| Crystal | Space group | System | Method | Remark | Result |
|---|---|---|---|---|---|
| MnHfAs2O8 | I-4m2 | neutral As vacancy (site 2 of 2), 36-atom cell | GGA-PBEsol | not the ground state | net spin magnetisation per cell 10 μB; largest on-site spin moment 4.220 μB |
| TaVGe | Pnma | (010) surface, 3.4 Å film | HISS | doubtful: it includes the strain energy of another functional's geometry | E_surf 2.78 J m-2 |
| Ba2Pd4SbBi3 | C222 | Pb substituting for Bi (4-fold site), 1 in 9 | r2SCAN+SOC | - | near-Fermi-level density of states (DOS, window half-width ≈ 0.4 eV) 0.514 states/eV per atom |
| NaK2I3 | Immm | point defect Va_Na^{0}, 30-atom cell, chemical potentials of the pure elements | r²SCAN | - | formation energy 4.09 eV |
| Bi8Ag3Ca4 | P-4m2 | point defect Va_Ag^{0} (site 3 of 3), 30-atom cell, chemical potentials of the pure elements | GGA-PBEsol | - | formation energy 0.39 eV |
| ZnRh2Nb | I4/mmm | - | GGA-PBEsol | - | Θ_D (elastic) 385.1 K |
| Hf3Sb | P1 | Bi substituting for Sb, 1 in 8 | PET-OMat-S (machine-learned potential) | - | substitution energy E_sub 1.18 eV |
| TiCu5In2 | P4/mmm | neutral Cu-on-In antisite (14-fold site), 32-atom cell, from the pure elements | GGA-PBEsol | - | formation energy 0.39 eV |
| Ni5Rh2Cr | Pbam | - | r2SCAN+rVV10 | - | near-Fermi-level density of states (DOS, window half-width ≈ 0.4 eV) 1.393 states/eV per atom |
| ordered Mg0.2Zn0.8Sc | P4/mmm | point defect Ti_Sc (site 3 of 3), on 1 of 20 sublattice sites | r²SCAN | - | substitution energy E_sub 0.50 eV |
| Al3Sc2La | P4/mmm | - | r²SCAN | - | average volume per atom 21.9 Å^3/atom |
| ordered Sc0.4In0.4Ga0.2N | Immm | - | GGA-PBEsol | - | average volume per atom 11.4 Å^3/atom |
| Pt4AgZn5 | P4/mmm | (110) surface, 8.0 Å film | PET-OMAD-S (machine-learned potential) | - | E_surf 1.56 J m-2 |
| OsPuB4 (010) surface | Cmmm | slab thickness = 4.7 Å | LDA | not the ground state | near-Fermi-level density of states (DOS, window half-width ≈ 0.2 eV) 1.449 states/eV per atom; spin polarization near the Fermi level 74.21 %; largest on-site spin moment 4.213 μB |
| InFeTa2O8 | Cm | - | GGA-PBEsol | - | net magnetization 0.42 Bohr magnetons per atom |
| Ag3Pd13 | Amm2 | point defect Au_Pd (site 5 of 7), on 1 of 26 sublattice sites | HSE | doubtful: it includes the strain energy of another functional's geometry | substitution energy E_sub -0.23 eV |